Calculated properties

| Compound | Space group | Functional | Remark | E_form [eV per atom] | measured |
|---|---|---|---|---|---|
| Cs2Sn2Br4ClI | Amm2, No. 38 | DFT-LDA | - | -1.5 | - |
| Ti6BSb2 | P-62m, No. 189 | r2SCAN meta-GGA | - | -0.6 | - |
| Sr3Ti2PbO9 | P-3m1, No. 164 | r2SCAN meta-GGA | - | -2.9 | - |
| Sr4SbBiO | I4mm, No. 107 | DFT-LDA | doubtful: it includes the strain energy of another functional's geometry | -1.7 | - |
| LaCuAs | P-6m2, No. 187 | DFT (PBEsol) | - | -0.9 | - |
| ZrNbSi2As2 | P4mm | rev-vdW-DF2 | - | -0.7 | - |
| SrMg2In2 | I4/mmm | HSE06 hybrid DFT | - | -0.2 | - |
| InGa2AsSb2 | Cm, No. 8 | PET-MAD-S 1.6 (machine-learned potential) | - | -0.3 | - |
| PtAg2Cu3 | P2/m | BLYP | - | 0.0 | - |
| HfSiC2 | Pmn2_1, No. 31 | HSE06 hybrid DFT | doubtful: it includes the strain energy of another functional's geometry | -0.3 | - |
| KNaYScTe4 | P2/m | PET-OMAD-S (machine-learned potential) | - | -1.3 | - |
| Sc2InN3 | Cmcm | DFT-LDA | doubtful: it includes the strain energy of another functional's geometry | -1.5 | - |
| Sr2AgMg | Amm2, No. 38 | rVV10 | doubtful: it includes the strain energy of another functional's geometry | -0.2 | - |
| Ta2NbRu | Fm-3m, No. 225 | rMS-RPBEl | - | -0.3 | - |
| LaPdGa2Si | I4mm, No. 107 | PET-MAD-S 1.6 (machine-learned potential) | - | -0.8 | - |
| CdZn3S2Se2 | R3m, No. 160 | HSE06 hybrid DFT | - | -0.8 | - |
| Ga4BSb5 | Imm2, No. 44 | PET-OMAD-S (machine-learned potential) | - | 0.0 | - |
| A15 V3Ir | Pm-3n | PET-MAD-S 1.6 (machine-learned potential) | - | -0.6 | - |
| In4AlPAs4 | R3m, No. 160 | HSE06 hybrid DFT | - | -0.4 | - |
| Sc2NbGaC | P4/mmm | PET-OMat-S (machine-learned potential) | - | -0.5 | - |
| Ge2SeTe | R-3m, No. 166 | DFT-LDA | - | -0.1 | - |
| Mo4RuAlN2 | P-6m2, No. 187 | HSE06 hybrid DFT | doubtful: it includes the strain energy of another functional's geometry | -0.1 | - |
| KIrSe2 | P-3m1, No. 164 | SevenNet-l3i5 (machine-learned potential) | - | -0.6 | - |
| KNaCdSn | F-43m, No. 216 | DFT (PBEsol) | - | -0.1 | - |
| ZrIrRhIn | I-4m2, No. 119 | r2SCAN meta-GGA | - | -0.8 | - |
| RuCo5 | Cmmm | DFT-LDA | doubtful: it includes the strain energy of another functional's geometry | 0.2 | - |
| V3Ag | Pm-3n | r2SCAN meta-GGA | doubtful | 0.3 | - |
| Sr2IrRuFe2Pb4 | C222, No. 21 | HSE06 hybrid DFT | doubtful | 0.0 | - |
| SrCaAl | P4/nmm, No. 129 | r2SCAN meta-GGA | - | -0.1 | - |
| LiBC4N4 | P-43m, No. 215 | r2SCAN meta-GGA | - | -0.1 | - |
| Ta2CrCo3 | R-3m, No. 166 | DFT (PBEsol) | - | -0.2 | - |
| CaWO4 | I4_1/a, No. 88 | DFT-LDA | - | -3.0 | formation enthalpy = -1645.2 kJ/mol, or -2.8419 eV/atom (scheelite, 298.15 K) |